Ru(0001) (clean surface), reaction AlMe3 → AlCH3* + CH3* + CH3* (in which further bonds part too; AlMe3 = trimethylaluminium), 1.01 nm² cell, gas at 10 Pa by transition-state theory on r²SCAN+rVV10 (remark: this method missed its lab check on sticking probabilities; an upper limit; no saddle was found; other bonds change too) → log10 of the site-normalised net rate (s⁻¹) at 150 °C, parallel reactions not considered 4.5, log10 of the site-normalised net rate (s⁻¹) at 250 °C, parallel reactions not considered 4.4, log10 of the site-normalised net rate (s⁻¹) at 350 °C, parallel reactions not considered 4.4, log10 of the site-normalised net rate (s⁻¹) at 450 °C, parallel reactions not considered 4.4
amorphous SiO2 with 4.1 OH/nm², reaction [C2H3O2]* + AlMe2(OiPr) → Me* + [C2H3O2]AlMe(OiPr) (AlMe2(OiPr) = isopropoxodimethylaluminium) at a full inhibitor layer of acetic acid (bound by AcOH + OH* → C2H3O2* + H2O; 3.4 per nm²), less one molecule per cell,, 1.45 nm² cell, gas at 10 Pa by transition-state theory on HSE06-D3(BJ)//r²SCAN+rVV10 (remark: not checked against measurements; a higher saddle may lie on the way; an unconfirmed saddle; one patch of a glass that a learned potential made; the slab has a lower form; with estimated vibrations) → log10 of the site-normalised net rate (s⁻¹) at 150 °C, parallel reactions not considered -6.9, log10 of the site-normalised net rate (s⁻¹) at 250 °C, parallel reactions not considered -5.9, log10 of the site-normalised net rate (s⁻¹) at 350 °C, parallel reactions not considered -5.4
Cu(111) (clean surface), reaction [C6H6N]* + RuCp2 → C5H5* + [C6H6N]Ru(C5H5) (RuCp2 = bis(cyclopentadienyl)ruthenium) at a full inhibitor layer of aniline (bound by aniline → C6H6N* + ½ H2; 5.4 per nm²), less one molecule per cell,, 1.48 nm² cell, gas at 10 Pa by transition-state theory on optB88-vdW//r²SCAN+rVV10 (remark: not checked against measurements; a higher saddle may lie on the way; a lower path may exist; an inhibitor lifts off the surface, over an unknown barrier; from a constrained structure, not a true saddle; with estimated vibrations) → log10 of the site-normalised net rate (s⁻¹) at 150 °C, parallel reactions not considered -39.5, log10 of the site-normalised net rate (s⁻¹) at 250 °C, parallel reactions not considered -31.9, log10 of the site-normalised net rate (s⁻¹) at 350 °C, parallel reactions not considered -26.7
non-crystalline Si3N4 with 4.3 surface NH2 and 4.3 surface NH per square nanometer, reaction RuO4 → RuO4* (in which the surface's Si-N bond parts) at a full inhibitor layer of hexafluoroacetylacetone (enol) (bound by Hhfac + NH2* → C5HO2F6* + NH3; 1.7 per nm²), 1.16 nm² cell, gas at 10 Pa by transition-state theory on rev-vdW-DF2//r²SCAN+rVV10 (remark: not checked against measurements; a structure isn't fully relaxed; from a constrained structure, not a true saddle; its edge-sharing tetrahedra may be unusually reactive; one patch of a glass that a learned potential made; the final products' energy is unknown; the slab has a lower form; with estimated vibrations) → log10 of the site-normalised net rate (s⁻¹) at 150 °C, parallel reactions not considered -32.5, log10 of the site-normalised net rate (s⁻¹) at 250 °C, parallel reactions not considered -26.1, log10 of the site-normalised net rate (s⁻¹) at 350 °C, parallel reactions not considered -21.7
bare Co(0001), reaction Mo(NMe2)4 → Mo(NMe2)3* + NMe2* (Mo(NMe2)4 = tetrakis(dimethylamido)molybdenum), 0.84 nm² cell, gas at 10 Pa by transition-state theory on rev-vdW-DF2//r²SCAN+rVV10 (remark: this method missed its lab check on sticking probabilities; crowded by its periodic images; the product can fall back, so it assumes a further step that takes 1 s) → log10 of the site-normalised net rate (s⁻¹) at 150 °C, parallel reactions not considered 1.7, log10 of the site-normalised net rate (s⁻¹) at 250 °C, parallel reactions not considered 1.6, log10 of the site-normalised net rate (s⁻¹) at 350 °C, parallel reactions not considered 1.5, log10 of the site-normalised net rate (s⁻¹) at 450 °C, parallel reactions not considered 0.0
amorphous Al2O3 with 7.2 OH/nm², reaction O-H* + Mo(PhEt)2 → O-Mo(PhEt)(PhEt·H)* (Mo(PhEt)2 = bis(ethylbenzene)molybdenum) at a full inhibitor layer of aniline (bound by aniline + OH* → C6H6N* + H2O; 4.5 per nm²), less one molecule per cell,, 1.11 nm² cell, gas at 10 Pa by transition-state theory on optB88-vdW//r²SCAN+rVV10 (remark: not checked against measurements; from a constrained structure, not a true saddle; one patch of a glass that a learned potential made; the final products' energy is unknown; the slab has a lower form; with estimated vibrations) → log10 of the site-normalised net rate (s⁻¹) at 150 °C, parallel reactions not considered -71.9, log10 of the site-normalised net rate (s⁻¹) at 250 °C, parallel reactions not considered -58.6, log10 of the site-normalised net rate (s⁻¹) at 350 °C, parallel reactions not considered -49.6
W(110) (clean surface), reaction BuNH2 → C4H10N* + H* (by N-H scission; BuNH2 = butylamine), 1.13 nm² cell, gas at 10 Pa by transition-state theory on optB88-vdW//r²SCAN+rVV10 (remark: r2SCAN+rVV10 missed its lab check on sticking probabilities; with estimated vibrations) → log10 of the site-normalised net rate (s⁻¹) at 150 °C, parallel reactions not considered 2.8, log10 of the site-normalised net rate (s⁻¹) at 250 °C, parallel reactions not considered 4.2, log10 of the site-normalised net rate (s⁻¹) at 350 °C, parallel reactions not considered 4.2, log10 of the site-normalised net rate (s⁻¹) at 450 °C, parallel reactions not considered 3.8
a-HfO2 surface covered with fluorine at 6.7 atoms/nm², reaction SiMe3(NMe2) → SiMe3* + NMe2* (SiMe3(NMe2) = (dimethylamino)trimethylsilane), 1.19 nm² cell, gas at 10 Pa by transition-state theory on optB88-vdW//r²SCAN+rVV10 (remark: r2SCAN+rVV10 missed its lab check on sticking probabilities; a lower path may exist; one patch of a glass that a learned potential made; the product can fall back, so it assumes a further step that takes 1 s; the slab has a lower form; with estimated vibrations) → log10 of the site-normalised net rate (s⁻¹) at 150 °C, parallel reactions not considered -5.4, log10 of the site-normalised net rate (s⁻¹) at 250 °C, parallel reactions not considered -4.7, log10 of the site-normalised net rate (s⁻¹) at 350 °C, parallel reactions not considered -6.4, log10 of the site-normalised net rate (s⁻¹) at 450 °C, parallel reactions not considered -7.7
hydroxylated m-ZrO2(-111), bridging OH coverage 4.5 nm⁻², reaction O-H* + SiMe2(NMe2)2 → O-SiMe2(NMe2)* + HNMe2 (SiMe2(NMe2)2 = bis(dimethylamino)dimethylsilane), 1.33 nm² cell, gas at 10 Pa by transition-state theory on HSE06-D3(BJ)//r²SCAN+rVV10 (remark: r2SCAN+rVV10 missed its lab check on sticking probabilities; includes a rearrangement of the surface) → log10 of the site-normalised net rate (s⁻¹) at 150 °C, parallel reactions not considered 0.8, log10 of the site-normalised net rate (s⁻¹) at 250 °C, parallel reactions not considered 2.1, log10 of the site-normalised net rate (s⁻¹) at 350 °C, parallel reactions not considered 1.3, log10 of the site-normalised net rate (s⁻¹) at 450 °C, parallel reactions not considered 0.7
bare Mo(110), reaction [O]* + MoCp2H2 → H* + [O]MoH(C5H5)2 (MoCp2H2 = bis(cyclopentadienyl)dihydridomolybdenum) at a full inhibitor layer of acetic acid (bound by AcOH → C2H3O* + O* + ½ H2; 3.9 per nm²), less one molecule per cell,, 1.54 nm² cell, gas at 10 Pa by transition-state theory on r²SCAN+rVV10 (remark: not checked against measurements; a spectator ligand has slipped on or left its metal; from a constrained structure, not a true saddle; with estimated vibrations) → log10 of the site-normalised net rate (s⁻¹) at 150 °C, parallel reactions not considered -26.7, log10 of the site-normalised net rate (s⁻¹) at 250 °C, parallel reactions not considered -19.1, log10 of the site-normalised net rate (s⁻¹) at 350 °C, parallel reactions not considered -15.3